Within harmonic transition-state theory on r²SCAN+rVV10//rev-vdW-DF2, Ru(C2H5)Cl(CO)3* → RuCl(CO)3* + C2H5* on Al/Ru-terminated RuAl(110) (remark: the same calculation in rev-vdW-DF2 missed its lab check on barriers; a ligand is bound by another atom than usual; the slab's lower magnetic state isn't used) is found to have a log₁₀ of the forward rate constant kf (s⁻¹) at 200 °C of -4.9, a log₁₀ of the forward rate constant kf (s⁻¹) at 300 °C of -1.8 and a log₁₀ of the forward rate constant kf (s⁻¹) at 400 °C of 0.5.
Within harmonic transition-state theory on optB88-vdW//rev-vdW-DF2, the reaction SiH3CH3* → SiH2CH3* + H* on Si-terminated C54-TiSi2(111) precovered with 3.9 (Cp) per nm² (1.82 nm² surface supercell) (remark: the same calculation in rev-vdW-DF2 missed its lab check on clean surfaces' barriers; the layer has a lower arrangement that the search missed) is found to have a log₁₀ of the forward rate constant kf (s⁻¹) at 200 °C of -0.3, a log₁₀ of the forward rate constant kf (s⁻¹) at 300 °C of 1.6, a log₁₀ of the forward rate constant kf (s⁻¹) at 400 °C of 2.9 and a decadic logarithm of the reactive sticking coefficient at 300 °C in the absence of blocking by the layer of -10.0.
Within harmonic transition-state theory on RPBE//rev-vdW-DF2, the reaction Co(tmeda)Cl2* → Co(CH3N(CH2)CH2CH2N(CH3)CH3)Cl2* + H* on Co/Si-terminated CoSi(100) precovered with 2.6 N(CH3)2 per nm² (1.56 nm² cell, tmeda: tetramethylethylenediamine) (remark: an adsorbed state may be short-lived; the barrier may be far too high, as the path may not begin at the reactant's lowest pose; may be too fast, as any rise to the separated fragments isn't counted; the reactant is unbound in this method, so this means little) is found to have a log₁₀ of the forward rate constant kf (s⁻¹) at 200 °C of -3.4, a log₁₀ of the forward rate constant kf (s⁻¹) at 300 °C of -0.5 and a log₁₀ of the forward rate constant kf (s⁻¹) at 400 °C of 1.6.
Within harmonic transition-state theory on r²SCAN+rVV10//rev-vdW-DF2, the reaction H2* + I* → HI* + H* on Al/Cu-terminated η2-CuAl(001) (axes b < c < a) (remark: the same calculation in rev-vdW-DF2 missed its lab check on barriers) is found to have a log10 of the forward rate constant in site⁻¹ s⁻¹ at 200 °C and unit coverages of -4.4, a log10 of the forward rate constant in site⁻¹ s⁻¹ at 300 °C and unit coverages of -1.8, a log10 of the forward rate constant in site⁻¹ s⁻¹ at 400 °C and unit coverages of 0.0 and a log10 of the reverse rate constant in s⁻¹ at 300 °C, per site at unit coverages of 12.5.
the bond-breaking step CH3CH2OH* → CH3CHOH* + H* on iodine-precovered molybdenum (110), 5.3 I nm⁻² (1.12 nm² surface supercell) was studied in harmonic transition-state theory on RPBE//rev-vdW-DF2 (remark: the layer rearranges into a higher form than its reference, and a lower one may exist; the barrier may be too high, as the path starts above the reactants' lowest state; the reactant is unbound in this method, so this means little), where its log₁₀ of the forward rate constant kf (s⁻¹) at 200 °C equals -0.7, its log₁₀ of the forward rate constant kf (s⁻¹) at 300 °C equals 1.5 and its log₁₀ of the forward rate constant kf (s⁻¹) at 400 °C equals 3.1.
Within harmonic transition-state theory on RPBE//rev-vdW-DF2, the reaction WOF4* + Si* → WOF3* + SiF* on Si-terminated tetragonal WSi2(112) precovered with 14.5 Si per nm² (1.24 nm² surface supercell) (remark: an adsorbed state may be short-lived; the surface itself rearranges; the layer rearranges into a higher form than its reference, and a lower one may exist; the search may have missed a lower arrangement of the layer; may be too fast, as any rise to the separated fragments isn't counted) is found to have a log10 of the forward rate constant in site⁻¹ s⁻¹ at 200 °C and unit coverages of 2.8, a log10 of the forward rate constant in site⁻¹ s⁻¹ at 300 °C and unit coverages of 4.5 and a log10 of the forward rate constant in site⁻¹ s⁻¹ at 400 °C and unit coverages of 5.8.
the reaction NH2* + O* → NH* + OH* on Si-terminated HfSi(210) (axes b < c < a) was studied in harmonic transition-state theory on RPBE//rev-vdW-DF2, where its log10 of the forward rate constant in site⁻¹ s⁻¹ at 200 °C and unit coverages equals -1.0, its log10 of the forward rate constant in site⁻¹ s⁻¹ at 300 °C and unit coverages equals 1.4, its log10 of the forward rate constant in site⁻¹ s⁻¹ at 400 °C and unit coverages equals 3.1 and its log10 of the reverse rate constant in s⁻¹ at 300 °C, per site at unit coverages equals 0.2.
Within harmonic transition-state theory on optB88-vdW//rev-vdW-DF2, CHCHN* → C2H2* + N* on Co/Si-terminated CoSi2(110) (remark: the same calculation in rev-vdW-DF2 missed its lab check on barriers) is found to have a log₁₀ of the forward rate constant kf (s⁻¹) at 200 °C of -1.5, a log₁₀ of the forward rate constant kf (s⁻¹) at 300 °C of 1.1, a log₁₀ of the forward rate constant kf (s⁻¹) at 400 °C of 2.9 and a log10 of the reverse rate constant in s⁻¹ at 300 °C, per site at unit coverages of 4.0.
Within harmonic transition-state theory on r²SCAN+rVV10//rev-vdW-DF2, the surface reaction Rh(cyclo[CCHCHCHCH])(CH2CHCHCH2)_ads → Rh(CH2CHCHCH2)_ads + cyclo[CCHCHCHCH]_ads on Rh(111) (remark: the same calculation in rev-vdW-DF2 missed its lab check on barriers; an adsorbate's ring lies on the surface, and has nearly left its metal; the slab's lower magnetic state isn't used) is found to have a log₁₀ of the forward rate constant kf (s⁻¹) at 200 °C of 2.8, a log₁₀ of the forward rate constant kf (s⁻¹) at 300 °C of 4.5 and a log₁₀ of the forward rate constant kf (s⁻¹) at 400 °C of 5.7.
Within harmonic transition-state theory on RPBE//rev-vdW-DF2, the reaction Hf(NH3)F2* → Hf(NH2)(HF)F* on Hf/N-terminated HfN(100) (remark: the path's real top is probably higher; probably too high; only an estimate, as no saddle converged) is found to have a log₁₀ of the forward rate constant kf (s⁻¹) at 200 °C of -12.1, a log₁₀ of the forward rate constant kf (s⁻¹) at 300 °C of -7.5, a log₁₀ of the forward rate constant kf (s⁻¹) at 400 °C of -4.2 and a log10 kr (s⁻¹) for the reverse reaction at 300 °C of 6.1.
iPr-amd* + HCOOH* → HiPr-amd* + HCOO* on the Co(0001) surface (HiPr-amd: N,N'-diisopropylacetamidine, iPr-amd: N,N'-diisopropylacetamidinate) was studied in harmonic transition-state theory on r²SCAN+rVV10//rev-vdW-DF2 (remark: the same calculation in rev-vdW-DF2 missed its lab check on barriers), where its log10 of the forward rate constant in site⁻¹ s⁻¹ at 200 °C and unit coverages equals 8.8, its log10 of the forward rate constant in site⁻¹ s⁻¹ at 300 °C and unit coverages equals 9.3, its log10 of the forward rate constant in site⁻¹ s⁻¹ at 400 °C and unit coverages equals 9.7 and its log10 of the reverse rate constant in s⁻¹ at 300 °C, per site at unit coverages equals 8.7.
Within harmonic transition-state theory on RPBE//rev-vdW-DF2, the reaction Ru(PhEt)(chd)* + O* → Ru(cyclo[CH2CHCHCHCHCH])(PhEt)* + OH* on Ru(10-11) (PhEt: ethylbenzene, chd: 1,3-cyclohexadiene) (remark: an adsorbed state has a lower form, perhaps behind a barrier; a lower path, on which other bonds change too, may exist) is found to have a log10 of the forward rate constant in site⁻¹ s⁻¹ at 200 °C and unit coverages of -8.7, a log10 of the forward rate constant in site⁻¹ s⁻¹ at 300 °C and unit coverages of -4.8 and a log10 of the forward rate constant in site⁻¹ s⁻¹ at 400 °C and unit coverages of -2.1.